GdHg, (110) surface slab, thickness ~13 Å, Mn replacing the outermost Gd atoms by PBEsol → avg. NN distance rNN 2.970 Å, thickness d from the bottommost to the topmost atom 10.15 Å, minimum distance d_min from a substitution site to any atom in the rest of the slab 2.790 Å
(001) Cs₂BaI₄ surface (C2/m), 9.3-Å-thick slab by r2SCAN → avg. NN distance rNN 3.528 Å, height difference between the highest and lowest nuclei in the film 6.572 Å, closest atom–atom distance 3.403 Å
Sc2Ir6B (Fm-3m), (111) surface, 9.2 Å film by r2SCAN → avg. NN distance rNN 2.233 Å, height difference between the highest and lowest nuclei in the film 7.052 Å, closest atom–atom distance 2.055 Å
(110) RhAsP surface (P2₁/c), 8.0-Å-thick slab by r2SCAN → avg. NN distance rNN 2.293 Å, height difference between the highest and lowest nuclei in the film 7.822 Å, closest atom–atom distance 2.198 Å
(001) PuPt surface (Cmcm), 17.0-Å-thick slab by PBEsol → avg. NN distance rNN 2.841 Å, height difference between the highest and lowest nuclei in the film 14.82 Å, closest atom–atom distance 2.805 Å
(110) Li₄IrO₄ surface (I4/m), 10.1-Å-thick slab by HSE06 (remark: not the ground state) → avg. NN distance rNN 1.903 Å, height difference between the highest and lowest nuclei in the film 9.000 Å, closest atom–atom distance 1.887 Å
(110) rutile MgF₂ surface, 16.4-Å-thick slab by HSE06 → avg. NN distance rNN 1.963 Å, height difference between the highest and lowest nuclei in the film 15.73 Å, closest atom–atom distance 1.894 Å
(112̄0) SrIrGaO₆ surface (P312), 10.3-Å-thick slab by r2SCAN → avg. NN distance rNN 1.915 Å, height difference between the highest and lowest nuclei in the film 10.95 Å, closest atom–atom distance 1.685 Å